Relaxed structures from a DFT study of Si on C's site at the C core of the basal 30° Shockley partial in SiC (P63mc)

They can include metastable forms and reference structures, such as a clean host or a free molecule. Learned potentials proposed many of the starting structures, and made any amorphous part.

The defect in the dipole's cell (C447Si449, charge +1, net moment 1 μB), relaxed in r2SCAN:
896
Lattice="19.1785 -20.1684 -0.681 18.2296 20.1684 0.7312 0 0 12.3107" pbc="T T T"
Si 20.82 -2.2 0.13
C 10.248 -0.518 0.088
C 15.373 -0.335 0.072
C 17.268 -17.958 0.192
Si 20.828 -17.33 0.197
C 20.884 -15.44 0.25
C 20.898 -5.353 0.241
Si 19.108 -4.731 0.227
C 19.053 -2.835 0.155
C 24.432 -2.799 0.183
Si 15.492 -2.228 0.19
Si 26.209 -2.137 0.195
Si 11.878 0.29 0.155
C 15.551 -15.437 0.286
Si 19.109 -14.808 0.26
C 19.139 -12.913 0.291
C 24.498 -12.92 0.313
Si 15.585 -12.293 0.325
Si 20.922 -12.287 0.292
C 15.594 -10.409 0.325
C 20.931 -10.396 0.302
Si 17.37 -9.776 0.302
Si 22.712 -9.758 0.324
C 17.364 -7.882 0.284
C 22.706 -7.858 0.317
Si 15.586 -7.27 0.299
Si 20.919 -7.244 0.283
C 15.566 -5.382 0.271
Si 13.786 -4.773 0.315
Si 24.474 -4.694 0.277
C 13.743 -2.873 0.279
C 13.806 -12.908 0.365
Si 26.286 -12.298 0.36
C 10.257 -10.398 0.429
C 26.286 -10.397 0.384
Si 12.037 -9.786 0.377
C 12.034 -7.903 0.358
Si 10.251 -7.307 0.425
Si 26.284 -7.207 0.391
C 10.246 -5.436 0.439
C 26.281 -5.297 0.358
Si 10.255 -2.358 0.415
Si 28.069 -9.761 0.45
C 28.066 -7.851 0.476
Si 8.477 -4.799 0.505
Si 29.895 -4.696 0.543
C 31.673 -5.348 0.596
C 8.486 -2.912 0.551
C 29.94 -2.8 0.603
C 3.222 -2.844 0.668
Si 4.998 -2.222 0.655
Si 31.753 -2.191 0.69
Si 8.645 0.26 0.682
C 5.071 -0.324 0.756
C 31.879 -0.297 0.837
Si 3.317 0.316 0.78
Si 35.418 0.321 0.838
Si 30.141 0.343 0.91
C 3.421 2.206 0.876
Si 7.037 2.802 0.944
C 8.834 2.127 0.998
C 30.201 2.24 1.025
Si 33.737 2.843 0.961
C 7.084 4.695 0.997
Si 5.295 5.348 0.965
Si 28.479 2.969 1.141
Si 10.696 5.31 1.124
Si 32.016 5.37 1.07
C 10.689 7.22 1.123
C 28.489 4.824 1.163
Si 26.709 5.416 1.24
C 26.707 7.293 1.232
Si 12.473 7.863 1.205
Si 28.487 7.897 1.173
C 12.464 9.76 1.215
Si 24.925 10.392 1.23
C 24.927 12.274 1.228
Si 12.472 12.927 1.247
C 24.997 2.251 1.314
C 12.498 4.694 1.256
C 23.181 4.751 1.32
Si 16.08 5.354 1.324
Si 21.405 5.372 1.34
C 16.053 7.248 1.28
C 21.383 7.264 1.308
Si 17.829 7.878 1.302
Si 23.153 7.894 1.284
C 17.818 9.767 1.291
C 23.148 9.774 1.266
Si 14.249 10.395 1.261
Si 19.597 10.399 1.292
C 14.253 12.294 1.281
C 19.604 12.293 1.3
Si 17.828 12.916 1.309
Si 23.158 12.905 1.272
C 17.853 14.806 1.34
C 23.175 14.791 1.304
Si 16.081 15.44 1.339
Si 21.409 15.43 1.339
Si 25.074 0.352 1.435
C 14.342 2.19 1.419
C 19.705 2.215 1.424
Si 12.528 2.803 1.357
Si 17.921 2.838 1.423
Si 23.224 2.864 1.369
C 17.865 4.726 1.354
C 16.132 17.335 1.401
Si 17.921 17.964 1.418
C 23.342 -0.298 1.523
Si 19.807 0.32 1.528
C 18.001 19.859 1.497
C 18.054 -0.323 1.564
Si 14.477 0.298 1.612
C 19.928 -17.959 1.721
Si 18.163 -17.329 1.74
C 16.396 -2.849 1.728
C 21.731 -2.822 1.692
Si 18.153 -2.213 1.681
Si 23.502 -2.181 1.687
C 12.715 -0.36 1.724
C 18.213 -15.44 1.794
Si 16.444 -14.808 1.824
Si 21.787 -14.811 1.798
C 21.817 -12.913 1.828
Si 18.25 -12.291 1.835
C 18.26 -10.403 1.84
Si 20.038 -9.768 1.838
C 14.698 -7.889 1.847
C 20.032 -7.872 1.824
Si 18.25 -7.256 1.816
C 18.228 -5.367 1.779
C 23.582 -5.333 1.818
Si 16.446 -4.745 1.791
Si 21.784 -4.717 1.773
C 27.207 -2.72 1.815
Si 12.843 -2.252 1.821
C 16.471 -12.916 1.855
Si 12.924 -12.282 1.914
Si 23.603 -12.288 1.851
C 12.929 -10.405 1.907
C 23.609 -10.393 1.868
Si 14.704 -9.78 1.867
Si 25.392 -9.754 1.913
C 25.387 -7.844 1.919
Si 12.918 -7.282 1.885
Si 23.598 -7.227 1.86
C 12.902 -5.396 1.871
Si 27.191 -4.652 1.903
Si 9.363 -9.787 1.978
C 9.36 -7.911 1.968
Si 7.588 -7.285 2.027
Si 28.965 -7.219 2.033
Si 11.124 -4.788 1.961
C 11.09 -2.875 1.987
C 7.596 -5.407 2.052
C 28.975 -5.315 2.05
Si 5.836 -4.754 2.11
Si 7.654 -2.261 2.134
Si 29.052 -2.159 2.143
Si 32.581 -4.72 2.159
C 5.872 -2.858 2.171
C 32.632 -2.824 2.228
Si 2.346 -2.208 2.219
C 7.789 -0.364 2.234
Si 34.43 -2.2 2.267
C 2.418 -0.313 2.297
Si 0.663 0.32 2.318
Si 6.005 0.293 2.296
Si 27.634 0.548 2.347
C 34.519 -0.306 2.366
Si 32.76 0.329 2.402
C 6.117 2.181 2.449
Si 4.335 2.827 2.433
C 29.273 -0.294 2.454
C 32.844 2.218 2.496
C 4.39 4.718 2.488
Si 9.778 2.737 2.624
Si 31.091 2.859 2.566
C 9.79 4.652 2.626
C 31.124 4.747 2.614
Si 7.997 5.318 2.56
C 8.007 7.228 2.584
C 27.618 2.367 2.704
Si 29.369 5.413 2.694
C 29.376 7.29 2.704
Si 9.791 7.858 2.652
C 9.786 9.761 2.678
Si 11.569 10.4 2.744
Si 25.851 2.915 2.824
C 25.826 4.788 2.797
Si 13.399 5.34 2.796
Si 24.053 5.394 2.844
C 13.376 7.238 2.758
C 18.721 7.256 2.848
C 24.041 7.279 2.821
Si 15.156 7.872 2.808
Si 20.494 7.884 2.845
Si 25.816 7.897 2.778
C 15.144 9.763 2.805
C 20.486 9.77 2.829
C 25.814 9.771 2.76
Si 16.926 10.397 2.828
Si 22.262 10.4 2.81
C 11.569 12.305 2.771
C 16.932 12.293 2.842
C 22.267 12.29 2.813
Si 15.153 12.918 2.83
Si 20.495 12.914 2.84
C 11.607 2.135 2.888
C 22.356 2.229 2.927
Si 15.246 2.83 2.945
Si 20.579 2.848 2.949
C 15.193 4.717 2.863
C 20.527 4.736 2.891
Si 18.748 5.363 2.886
C 15.179 14.809 2.862
C 20.517 14.802 2.872
Si 18.748 15.436 2.889
C 18.795 17.331 2.947
C 26.053 -0.248 2.989
Si 22.447 0.335 3.042
C 17.042 2.207 2.971
C 15.425 -0.337 3.131
C 20.7 -0.312 3.086
Si 17.164 0.311 3.087
C 19.053 -2.835 3.234
Si 20.818 -2.199 3.21
C 17.267 -17.957 3.269
Si 20.83 -17.331 3.273
C 20.885 -15.441 3.327
Si 19.11 -14.809 3.337
C 15.569 -5.383 3.346
C 20.898 -5.353 3.319
Si 19.108 -4.731 3.306
C 13.758 -2.877 3.338
C 24.448 -2.786 3.26
Si 15.505 -2.228 3.258
Si 26.236 -2.117 3.279
Si 11.802 0.252 3.295
C 15.551 -15.436 3.362
C 13.806 -12.908 3.442
C 19.14 -12.914 3.368
C 24.498 -12.92 3.391
Si 15.585 -12.293 3.401
Si 20.923 -12.288 3.369
C 15.594 -10.408 3.4
C 20.932 -10.397 3.38
Si 17.37 -9.776 3.379
Si 22.713 -9.76 3.401
C 12.034 -7.902 3.435
C 17.365 -7.883 3.36
C 22.706 -7.86 3.394
Si 15.587 -7.269 3.376
Si 20.919 -7.244 3.361
C 26.283 -5.297 3.433
Si 13.792 -4.771 3.386
Si 24.48 -4.688 3.354
C 10.257 -10.398 3.507
C 26.287 -10.399 3.461
Si 12.037 -9.785 3.453
Si 28.069 -9.761 3.527
Si 10.252 -7.303 3.49
Si 26.285 -7.207 3.468
C 10.247 -5.432 3.5
C 28.066 -7.851 3.553
Si 8.477 -4.8 3.59
Si 29.894 -4.698 3.625
Si 10.234 -2.33 3.608
C 31.673 -5.348 3.674
C 8.477 -2.922 3.654
C 3.218 -2.844 3.741
C 29.936 -2.802 3.693
Si 4.994 -2.222 3.726
Si 31.748 -2.187 3.774
C 5.071 -0.325 3.804
Si 3.319 0.314 3.841
C 31.859 -0.294 3.933
Si 8.59 0.262 3.857
Si 35.419 0.321 3.916
Si 30.101 0.351 4.005
C 3.423 2.204 3.951
Si 7.031 2.809 4.025
Si 33.737 2.844 4.038
Si 5.295 5.349 4.043
C 8.811 2.141 4.089
C 30.204 2.238 4.109
C 7.08 4.699 4.076
Si 32.017 5.37 4.147
Si 7.108 7.867 4.117
C 10.222 -0.511 4.156
Si 28.473 2.925 4.228
C 28.485 4.799 4.245
Si 10.7 5.307 4.194
C 10.691 7.219 4.199
C 12.505 4.695 4.323
Si 26.711 5.41 4.318
C 26.708 7.29 4.31
Si 12.473 7.863 4.279
Si 28.487 7.898 4.251
C 12.464 9.76 4.291
C 23.148 9.774 4.344
Si 14.249 10.395 4.338
Si 24.925 10.394 4.306
C 24.927 12.277 4.303
Si 12.472 12.927 4.325
Si 23.157 12.906 4.348
C 24.997 2.26 4.388
Si 12.544 2.805 4.412
Si 23.224 2.865 4.445
C 17.866 4.727 4.433
C 23.181 4.752 4.398
Si 16.081 5.355 4.4
Si 21.405 5.373 4.418
C 16.053 7.249 4.358
C 21.383 7.264 4.386
Si 17.83 7.879 4.38
Si 23.153 7.894 4.361
C 17.818 9.767 4.369
Si 19.597 10.399 4.37
C 14.253 12.294 4.359
C 19.603 12.293 4.378
Si 17.828 12.916 4.386
C 17.853 14.806 4.418
C 23.173 14.791 4.377
Si 16.081 15.439 4.417
Si 21.408 15.43 4.415
Si 25.113 0.369 4.496
C 14.362 2.193 4.486
C 19.707 2.215 4.503
Si 17.923 2.839 4.5
C 16.133 17.334 4.478
Si 17.921 17.964 4.496
C 18.055 -0.321 4.649
C 23.361 -0.289 4.585
Si 19.807 0.32 4.61
C 18 19.859 4.575
C 12.86 -0.371 4.737
Si 14.551 0.298 4.65
C 19.929 -17.959 4.798
Si 18.163 -17.33 4.817
C 16.394 -2.848 4.807
C 21.734 -2.819 4.768
Si 18.153 -2.211 4.761
Si 23.507 -2.173 4.76
C 18.213 -15.44 4.871
Si 16.444 -14.808 4.902
Si 21.785 -14.808 4.876
C 16.47 -12.915 4.932
C 21.816 -12.912 4.906
Si 18.25 -12.291 4.912
Si 23.603 -12.289 4.928
C 18.26 -10.403 4.917
C 23.609 -10.393 4.946
Si 14.709 -9.785 4.944
Si 20.038 -9.768 4.915
C 14.708 -7.9 4.924
C 20.031 -7.872 4.901
Si 18.249 -7.256 4.893
Si 23.598 -7.227 4.936
C 12.932 -5.428 4.945
C 18.227 -5.366 4.857
C 23.583 -5.333 4.892
Si 16.445 -4.744 4.869
Si 21.786 -4.716 4.85
C 27.197 -2.73 4.896
Si 12.882 -2.271 4.88
Si 12.924 -12.282 4.991
C 12.93 -10.404 4.984
Si 25.392 -9.754 4.99
C 9.362 -7.905 5.041
C 25.388 -7.844 4.996
Si 12.933 -7.298 4.961
Si 11.158 -4.852 5.019
Si 27.189 -4.655 4.981
C 11.174 -3.019 5.024
Si 9.364 -9.784 5.053
Si 7.587 -7.287 5.104
Si 28.965 -7.221 5.111
C 7.59 -5.41 5.13
C 28.973 -5.319 5.129
Si 5.828 -4.76 5.187
Si 32.583 -4.721 5.236
C 5.845 -2.87 5.248
Si 7.603 -2.255 5.207
Si 29.022 -2.147 5.222
C 32.637 -2.827 5.303
Si 2.35 -2.209 5.296
Si 34.433 -2.201 5.343
C 7.615 -0.358 5.309
C 2.429 -0.313 5.372
C 34.526 -0.306 5.441
Si 0.667 0.319 5.395
Si 5.925 0.305 5.373
C 29.161 -0.263 5.515
Si 32.772 0.33 5.471
C 6.099 2.191 5.528
Si 4.327 2.836 5.511
C 32.847 2.219 5.573
Si 31.095 2.861 5.64
C 4.386 4.724 5.566
Si 8 5.319 5.635
Si 9.8 2.751 5.682
C 9.797 4.661 5.701
C 31.126 4.748 5.691
C 8.007 7.228 5.662
Si 9.791 7.86 5.728
C 27.59 2.371 5.778
Si 29.371 5.416 5.763
C 13.376 7.241 5.833
C 29.377 7.291 5.778
C 9.786 9.762 5.755
C 25.814 9.772 5.836
Si 11.569 10.399 5.821
C 11.569 12.304 5.849
C 10.255 -0.519 5.914
C 11.645 2.164 5.944
Si 25.836 2.926 5.899
C 15.192 4.719 5.941
C 25.82 4.795 5.877
Si 13.401 5.346 5.867
Si 24.05 5.398 5.922
C 18.721 7.256 5.926
C 24.04 7.281 5.898
Si 15.157 7.873 5.885
Si 20.494 7.884 5.923
Si 25.816 7.898 5.854
C 15.145 9.763 5.883
C 20.486 9.77 5.907
Si 16.927 10.397 5.906
Si 22.262 10.4 5.888
C 16.933 12.293 5.92
C 22.268 12.29 5.89
Si 15.153 12.918 5.908
Si 20.495 12.915 5.918
C 15.179 14.808 5.94
C 20.518 14.802 5.95
C 25.946 -0.285 6.045
C 22.36 2.229 6.006
Si 15.248 2.832 6.016
Si 20.581 2.847 6.027
C 20.528 4.735 5.969
Si 18.748 5.362 5.964
Si 18.749 15.437 5.967
C 18.797 17.331 6.025
Si 22.459 0.335 6.113
Si 27.589 0.552 6.141
C 17.042 2.207 6.05
C 15.422 -0.334 6.22
C 20.708 -0.311 6.165
Si 11.883 0.276 6.167
Si 17.166 0.313 6.174
C 17.267 -17.958 6.347
C 19.054 -2.834 6.313
C 24.431 -2.799 6.339
Si 15.506 -2.226 6.341
Si 20.821 -2.199 6.287
Si 20.827 -17.329 6.351
C 15.551 -15.437 6.441
C 20.883 -15.44 6.404
Si 19.109 -14.808 6.415
C 19.139 -12.913 6.446
Si 20.922 -12.287 6.446
C 17.365 -7.883 6.439
Si 20.92 -7.243 6.438
C 15.57 -5.382 6.425
C 20.898 -5.353 6.396
Si 19.109 -4.73 6.383
Si 24.474 -4.694 6.432
C 13.757 -2.871 6.426
Si 26.209 -2.136 6.351
C 13.806 -12.908 6.52
C 24.5 -12.921 6.469
Si 15.585 -12.293 6.48
Si 26.287 -12.298 6.513
C 15.594 -10.409 6.48
C 20.932 -10.396 6.457
C 26.287 -10.397 6.538
Si 12.038 -9.786 6.531
Si 17.37 -9.776 6.457
Si 22.712 -9.758 6.477
C 12.035 -7.904 6.511
C 22.706 -7.858 6.471
Si 15.587 -7.269 6.453
Si 26.284 -7.207 6.546
C 26.28 -5.297 6.513
Si 13.793 -4.77 6.463
Si 10.257 -2.334 6.49
C 10.257 -10.399 6.583
Si 28.07 -9.761 6.605
C 28.066 -7.851 6.631
Si 10.251 -7.307 6.57
C 10.248 -5.437 6.571
Si 8.481 -4.796 6.655
Si 29.895 -4.696 6.698
C 8.492 -2.909 6.699
C 31.673 -5.348 6.752
C 3.218 -2.845 6.824
C 29.94 -2.8 6.758
Si 4.993 -2.224 6.808
Si 31.753 -2.191 6.845
Si 8.669 0.253 6.75
C 5.058 -0.327 6.901
Si 3.31 0.315 6.932
C 31.879 -0.297 6.992
Si 35.417 0.321 6.994
C 3.419 2.205 7.029
Si 30.141 0.343 7.065
C 8.85 2.122 7.145
Si 7.043 2.798 7.091
Si 33.737 2.844 7.117
Si 5.297 5.346 7.119
C 30.201 2.241 7.18
C 7.088 4.692 7.151
Si 32.016 5.37 7.225
Si 28.479 2.968 7.297
C 28.489 4.824 7.318
Si 10.699 5.318 7.27
C 10.69 7.225 7.276
Si 28.487 7.897 7.328
C 12.505 4.714 7.397
Si 26.709 5.416 7.396
C 16.052 7.249 7.437
C 26.707 7.293 7.387
Si 12.474 7.864 7.357
Si 23.153 7.894 7.439
C 12.465 9.76 7.369
C 17.818 9.767 7.447
C 23.148 9.773 7.422
Si 14.25 10.395 7.416
Si 19.597 10.399 7.448
Si 24.925 10.391 7.383
C 14.254 12.294 7.437
C 24.926 12.273 7.379
Si 12.473 12.927 7.403
Si 23.157 12.904 7.427
C 24.997 2.251 7.47
Si 12.549 2.837 7.469
Si 23.223 2.864 7.526
C 17.864 4.727 7.511
C 23.181 4.751 7.477
Si 16.079 5.355 7.479
Si 21.404 5.372 7.496
C 21.383 7.264 7.464
Si 17.829 7.879 7.458
C 19.604 12.293 7.456
Si 17.828 12.916 7.464
C 17.853 14.806 7.496
C 23.173 14.79 7.458
Si 16.081 15.439 7.494
Si 21.408 15.429 7.494
Si 25.074 0.352 7.591
C 14.352 2.197 7.562
C 19.705 2.215 7.581
Si 17.921 2.839 7.578
C 16.132 17.334 7.556
Si 17.92 17.964 7.574
C 18.056 -0.322 7.73
C 23.342 -0.297 7.68
Si 14.504 0.305 7.715
Si 19.809 0.321 7.689
C 18 19.859 7.653
C 21.73 -2.822 7.849
Si 18.154 -2.212 7.84
Si 23.502 -2.181 7.843
C 12.732 -0.357 7.777
C 19.928 -17.958 7.876
Si 18.162 -17.329 7.895
C 18.213 -15.44 7.949
C 18.228 -5.366 7.935
Si 16.446 -4.745 7.947
Si 21.784 -4.717 7.929
C 16.395 -2.848 7.887
Si 16.444 -14.808 7.979
Si 21.785 -14.809 7.952
C 16.471 -12.916 8.01
C 21.816 -12.912 7.983
Si 18.25 -12.291 7.99
Si 23.601 -12.284 8.004
C 18.26 -10.403 7.995
C 23.608 -10.39 8.022
Si 14.706 -9.782 8.022
Si 20.039 -9.767 7.993
C 14.701 -7.892 8.001
C 20.032 -7.871 7.979
Si 12.922 -7.288 8.038
Si 18.25 -7.256 7.971
Si 23.597 -7.227 8.015
C 12.91 -5.404 8.02
C 23.582 -5.333 7.973
C 27.207 -2.72 7.97
Si 12.848 -2.255 7.952
Si 12.924 -12.283 8.069
C 12.929 -10.405 8.062
Si 9.364 -9.786 8.131
Si 25.392 -9.753 8.068
C 9.362 -7.909 8.119
C 25.387 -7.844 8.074
Si 11.134 -4.813 8.079
Si 27.191 -4.652 8.058
C 11.105 -2.903 8.066
Si 7.587 -7.291 8.177
Si 28.965 -7.219 8.188
C 7.594 -5.416 8.198
C 28.975 -5.315 8.206
Si 5.836 -4.756 8.262
Si 32.581 -4.72 8.315
C 5.875 -2.857 8.321
Si 7.66 -2.266 8.277
Si 29.052 -2.159 8.299
C 7.79 -0.361 8.338
C 32.632 -2.824 8.383
Si 2.346 -2.209 8.374
Si 34.43 -2.2 8.422
Si 5.984 0.296 8.424
C 2.417 -0.312 8.453
C 34.519 -0.306 8.522
Si 0.662 0.32 8.474
Si 27.635 0.548 8.502
C 29.273 -0.294 8.61
Si 32.76 0.329 8.558
C 6.114 2.186 8.599
Si 4.329 2.83 8.584
C 4.388 4.721 8.643
C 32.844 2.218 8.651
Si 31.091 2.859 8.721
Si 7.994 5.33 8.712
C 8.006 7.235 8.738
Si 9.774 2.767 8.756
C 9.792 4.67 8.775
C 31.124 4.747 8.77
Si 29.369 5.413 8.85
Si 9.791 7.862 8.806
C 9.787 9.763 8.834
C 27.619 2.367 8.86
C 13.375 7.24 8.914
C 29.376 7.291 8.859
Si 25.817 7.898 8.933
C 25.814 9.772 8.915
Si 11.569 10.4 8.899
C 11.569 12.305 8.927
C 11.646 2.223 9.012
Si 25.851 2.916 8.979
C 15.189 4.717 9.02
C 20.526 4.736 9.047
C 25.826 4.789 8.953
Si 13.398 5.344 8.951
Si 18.746 5.362 9.043
Si 24.054 5.394 8.999
C 18.72 7.256 9.004
C 24.042 7.279 8.976
Si 15.156 7.873 8.964
Si 20.494 7.884 9
C 15.144 9.763 8.961
C 20.485 9.77 8.985
Si 16.926 10.397 8.984
Si 22.262 10.4 8.965
C 16.932 12.293 8.998
C 22.268 12.289 8.968
Si 15.153 12.918 8.986
Si 20.495 12.914 8.996
C 15.179 14.809 9.018
C 20.517 14.802 9.028
Si 18.748 15.436 9.045
C 26.054 -0.248 9.144
C 17.034 2.205 9.128
C 22.355 2.229 9.084
Si 15.242 2.83 9.098
Si 20.577 2.848 9.106
C 18.795 17.33 9.103
C 20.699 -0.312 9.246
Si 17.148 0.311 9.245
Si 22.447 0.335 9.2
C 15.386 -0.335 9.285
Si 11.966 0.408 9.255
C 17.268 -17.957 9.425
Si 20.829 -17.33 9.427
C 19.051 -2.835 9.393
C 24.448 -2.786 9.415
Si 15.494 -2.229 9.413
Si 20.817 -2.2 9.367
Si 26.237 -2.117 9.435
C 15.552 -15.436 9.518
C 20.884 -15.44 9.482
Si 19.109 -14.808 9.492
C 19.139 -12.914 9.524
C 24.492 -12.909 9.547
Si 20.922 -12.287 9.524
C 20.931 -10.396 9.535
Si 17.37 -9.776 9.534
C 17.365 -7.882 9.515
C 22.705 -7.86 9.55
Si 15.587 -7.27 9.531
Si 20.919 -7.244 9.517
C 15.566 -5.381 9.501
C 20.897 -5.353 9.475
Si 13.787 -4.777 9.54
Si 19.107 -4.731 9.462
Si 24.48 -4.688 9.509
C 13.74 -2.874 9.491
C 13.806 -12.908 9.597
Si 15.585 -12.294 9.556
Si 26.284 -12.296 9.592
C 15.594 -10.41 9.555
C 26.286 -10.396 9.616
Si 12.038 -9.787 9.607
Si 22.712 -9.759 9.556
C 12.036 -7.904 9.589
Si 10.254 -7.305 9.643
Si 26.285 -7.207 9.623
C 10.253 -5.428 9.65
C 26.283 -5.297 9.589
C 10.257 -10.397 9.662
Si 28.07 -9.76 9.683
C 28.067 -7.851 9.708
Si 8.463 -4.828 9.742
Si 10.26 -2.529 9.693
C 31.673 -5.348 9.83
Si 29.894 -4.698 9.781
C 8.461 -2.955 9.797
C 29.936 -2.802 9.848
C 3.223 -2.843 9.896
Si 5 -2.223 9.88
Si 31.748 -2.187 9.93
C 5.081 -0.323 9.955
Si 3.32 0.315 9.995
Si 8.396 0.414 9.955
C 31.859 -0.294 10.088
Si 35.42 0.321 10.072
C 3.423 2.205 10.105
Si 30.101 0.351 10.16
C 8.776 2.227 10.229
Si 33.737 2.844 10.194
Si 6.997 2.86 10.177
C 7.064 4.732 10.23
Si 5.282 5.365 10.198
C 30.204 2.239 10.264
Si 32.017 5.37 10.302
Si 28.473 2.925 10.384
C 28.485 4.8 10.4
Si 10.696 5.315 10.353
C 10.689 7.223 10.355
Si 12.473 7.863 10.437
Si 28.487 7.899 10.406
C 12.465 9.76 10.448
Si 10.32 -0.481 10.505
C 24.997 2.26 10.544
C 12.501 4.708 10.487
Si 26.711 5.411 10.474
C 16.051 7.248 10.515
C 21.383 7.264 10.541
C 26.708 7.29 10.465
Si 17.828 7.878 10.536
Si 23.153 7.894 10.516
C 17.818 9.766 10.525
C 23.149 9.774 10.499
Si 14.249 10.395 10.493
Si 19.597 10.399 10.525
Si 24.926 10.393 10.461
C 14.253 12.294 10.515
C 19.604 12.293 10.534
C 24.929 12.276 10.458
Si 12.472 12.927 10.481
Si 17.828 12.916 10.542
Si 23.159 12.905 10.503
C 23.176 14.792 10.532
C 14.347 2.19 10.646
Si 12.544 2.829 10.588
Si 23.224 2.865 10.6
C 17.863 4.725 10.589
C 23.181 4.752 10.553
Si 16.077 5.353 10.558
Si 21.405 5.373 10.573
C 17.853 14.806 10.574
Si 16.081 15.439 10.572
Si 21.41 15.43 10.57
C 16.133 17.334 10.633
C 23.362 -0.289 10.74
Si 25.113 0.369 10.651
C 19.701 2.215 10.659
Si 17.916 2.837 10.657
Si 17.921 17.964 10.652
C 18.001 19.859 10.732
C 18.038 -0.322 10.806
Si 14.507 0.301 10.809
Si 19.798 0.32 10.766
C 21.734 -2.82 10.923
Si 18.146 -2.212 10.917
Si 23.507 -2.173 10.915
C 12.752 -0.379 10.91
C 19.931 -17.959 10.954
Si 18.163 -17.33 10.972
C 18.214 -15.44 11.027
Si 21.782 -14.806 11.032
Si 18.248 -7.256 11.049
C 18.224 -5.366 11.012
C 23.583 -5.333 11.048
Si 16.44 -4.744 11.025
Si 21.786 -4.716 11.006
C 16.383 -2.846 10.964
Si 12.864 -2.302 11.042
Si 16.444 -14.808 11.057
C 16.47 -12.915 11.088
C 21.814 -12.91 11.062
Si 12.924 -12.282 11.146
Si 18.25 -12.291 11.068
Si 23.6 -12.284 11.085
C 12.93 -10.404 11.14
C 18.26 -10.403 11.073
C 23.608 -10.39 11.103
Si 14.71 -9.787 11.1
Si 20.038 -9.768 11.071
Si 25.392 -9.753 11.146
C 14.71 -7.903 11.08
C 20.03 -7.872 11.057
Si 12.935 -7.306 11.117
Si 23.598 -7.227 11.091
C 12.935 -5.438 11.101
Si 27.189 -4.655 11.136
C 27.198 -2.73 11.051
Si 9.365 -9.782 11.21
C 9.365 -7.901 11.199
C 25.388 -7.843 11.152
Si 11.159 -4.883 11.199
C 11.167 -3.056 11.223
Si 7.587 -7.292 11.262
Si 28.965 -7.221 11.266
C 7.589 -5.418 11.29
C 28.973 -5.319 11.284
Si 5.829 -4.76 11.343
Si 32.583 -4.721 11.392
C 5.854 -2.866 11.403
Si 7.616 -2.259 11.358
Si 29.022 -2.147 11.378
C 32.637 -2.827 11.458
Si 2.353 -2.208 11.452
Si 34.433 -2.2 11.499
C 2.435 -0.312 11.529
C 7.63 -0.344 11.479
Si 5.916 0.314 11.534
C 34.526 -0.306 11.596
Si 0.67 0.319 11.551
Si 32.772 0.33 11.626
C 29.161 -0.263 11.67
C 6.095 2.2 11.68
C 32.847 2.219 11.728
Si 4.321 2.841 11.667
C 4.382 4.728 11.721
Si 31.095 2.861 11.795
C 31.126 4.749 11.846
Si 7.993 5.329 11.794
C 8.005 7.234 11.818
C 27.59 2.371 11.933
Si 9.783 2.765 11.854
C 9.791 4.667 11.859
Si 29.371 5.416 11.919
C 29.377 7.292 11.933
Si 9.791 7.861 11.886
C 9.786 9.762 11.912
C 25.82 4.795 12.032
Si 13.396 5.341 12.036
C 13.374 7.238 11.994
Si 15.155 7.872 12.042
Si 25.817 7.899 12.01
C 15.144 9.762 12.038
C 25.815 9.774 11.992
Si 11.569 10.399 11.978
Si 22.262 10.401 12.043
C 11.569 12.304 12.004
C 22.269 12.291 12.046
C 11.63 2.162 12.111
Si 25.837 2.926 12.054
C 15.187 4.714 12.099
C 20.527 4.735 12.123
Si 18.747 5.362 12.119
Si 24.051 5.398 12.077
C 18.721 7.256 12.081
C 24.041 7.282 12.053
Si 20.494 7.884 12.078
C 20.486 9.77 12.063
Si 16.926 10.397 12.061
C 16.932 12.292 12.075
Si 15.153 12.918 12.063
Si 20.496 12.915 12.073
C 15.179 14.808 12.095
C 20.519 14.803 12.105
Si 18.75 15.437 12.122
C 25.947 -0.285 12.2
C 17.032 2.205 12.208
C 22.359 2.229 12.16
Si 15.238 2.826 12.185
Si 20.579 2.847 12.182
C 18.799 17.332 12.18
C 20.706 -0.312 12.316
Si 17.14 0.311 12.33
Si 22.458 0.335 12.266
Si 27.589 0.553 12.296
